Task: estimate the G0W0 from r2SCAN result for Bi2S6Ta3 (P63/mcm, #193).
Answer: narrowing of the bands at the Fermi level by G0W0 from r2SCAN -1 %, occupied bandwidth by G0W0 from r2SCAN 7.34 eV and quasiparticle weight Z at the Fermi level by G0W0 from r2SCAN 0.689

Q: What does r2SCAN give for Gd2O4Sr (Pnma, #62) (remark: without scattering by spins)?
A: The lattice thermal conductivity along a at 300 K by the Boltzmann equation in r2SCAN is 2.16 W/(m K), the lattice thermal conductivity along b at 300 K by the Boltzmann equation in r2SCAN is 5.03 W/(m K), the lattice thermal conductivity along c at 300 K by the Boltzmann equation in r2SCAN is 2.06 W/(m K), the mean lattice thermal conductivity with one isotope of each element at 300 K by the Boltzmann equation in r2SCAN is 3.10 W/(m K) and the lattice thermal conductivity in its best direction at 300 K by the Boltzmann equation in r2SCAN is 5.03 W/(m K).

Task: estimate the r2SCAN+rVV10 result for the O15Sr5Ti4Zr(01-18) surface (R-3m, #166).
Answer: surface energy 1.41 J/m2

Q: What does HSE06 give for Se2TeZn3 (Cc, #9)?
A: The calculated least direct gap is 2.27 eV.

Q: What does r2SCAN+D4 give for AlSe3Si (P-31m, #162)?
A: The lattice thermal conductivity in r2SCAN with dispersion forces at 300 K in the best direction is 10.9 W/(m K).

Task: estimate the r2SCANh, of the electrons alone, at long wavelengths result for BaO4Sm2 (Pnma, #62).
Answer: birefringence 0.038 and refractive index 1.993

Task: estimate the HSE06, on the structure from r2SCANh result for KO5TaTi (Pnma, #62).
Answer: electronic permittivity in HSE06 3.69

Task: estimate the r2SCAN result for the (110) surface of Al4SbP3 (P-43m).
Answer: surface energy 0.83 J/m2

Q: What does Boltzmann equation in r2SCAN+U give for Mn2Ge3O8 (C2/m)?
A: The share of the lattice thermal conductivity that is tunnelling between modes at 300 K by the Boltzmann equation in r2SCAN+U is 3.78 % and the mean width of the phonons, as a share of their frequency, at 300 K by the Boltzmann equation in r2SCAN+U is 1.74 %.

Q: What does r2SCAN, for the best-conducting or the mean polarisation give for OsTi5 (Cmmm, #65) (remark: above a zero of ε1 at 1.11 eV that is too damped to count)?
A: The energy of the lowest plasmon for the best-conducting or the mean polarisation is 9.74 eV.

Q: What does r2SCAN+rVV10 give for La2O5Sn (C2/c, #15)?
A: The energy of formation is -2.98 eV/atom.

Q: What does r2SCAN+rVV10 give for 2H-AsGa?
A: The energy of formation is -0.43 eV/atom.
When AsGa (zincblende, F-43m) is measured, the formation enthalpy is -74 kJ/mol.

Q: What does HSE06 give for Be3Se4Zn (R3m, #160)?
A: The energy of formation is -0.88 eV/atom.

Q: What does the Boltzmann equation for a metal (r2SCAN, scaled by Ziman's formula, with PBEsol's spin-orbit correction) give for Cu2Hf (I4/mmm, #139) (spin-orbit: if heavy)?
A: The phonon-limited resistivity at 77 K by Ziman's formula in r2SCAN, with any correction for spin-orbit coupling is 7.22 μΩ cm.

Task: estimate the r2SCAN result for the La6PdRh3(10-2) surface (P21/m, #11).
Answer: surface energy 0.56 J/m2

Task: estimate the r2SCAN result for LuO2Rb (R-3m, #166).
Answer: density 7.47 g/cm³, energy above competing phases -98 meV/atom and cohesive energy 5.64 eV/atom
As measured, it has a density of 7.6 g/cm³.

Q: What does r2SCAN, from the optical spectrum give for CoPd2Th3 (P21/m, #11)?
A: The plasma energy of the free electrons is 2.98 eV.

Task: estimate the strained cells' stresses (r2SCAN) result for CoScTe (F-43m, #216).
Answer: longitudinal modulus, as AMSET was given it 220 GPa

Task: estimate the r2SCAN+rVV10 result for the Bi2Mg3Te(11-2) surface (C2/m, #12) (remark: perhaps lowered by a distortion).
Answer: surface energy 0.36 J/m2

Q: What does r2SCAN give for Mg2Ge3O8 (C2/m)?
A: The lattice thermal conductivity in r2SCAN at 300 K in the best direction is 24.60 W/(m K).

Task: estimate the Boltzmann equation in r2SCAN result for In3N4Sc (Cm, #8).
Answer: share of the lattice thermal conductivity that is tunnelling between modes in r2SCAN at 300 K 0.14 %, ratio of the best direction's lattice thermal conductivity to the worst's at 300 K by the Boltzmann equation in r2SCAN 1.39, lattice thermal conductivity in its worst direction at 300 K by the Boltzmann equation in r2SCAN 45.68 W/(m K), mean width of the phonons, as a share of their frequency, in r2SCAN at 300 K 0.3 % and mean lattice thermal conductivity at 300 K by the Boltzmann equation in r2SCAN 52.30 W/(m K)

Q: What does r2SCAN give for the CdGe2Tm2(310) surface (P4/mbm, #127)?
A: The surface energy is 1.16 J/m2.

Task: estimate the r2SCAN result for Se2TeY2 (Immm, #71).
Answer: lattice thermal conductivity in its best direction at 300 K by the Boltzmann equation in r2SCAN 6.22 W/(m K)

Q: What does r2SCAN give for GaSiTa3 (Pmc21, #26)?
A: The density is 13.29 g/cm³, the energy above competing phases is 28 meV/atom, the cohesive energy is 6.79 eV/atom and the states at Fermi level is 0.25 per eV per atom.